DFT results

[PBEsol] BiSbAs2 in Pm, neutral Sb-on-Bi antisite, 32-atom cell: density of states within about 0.4 eV of the Fermi level = 0.180 states/eV per atom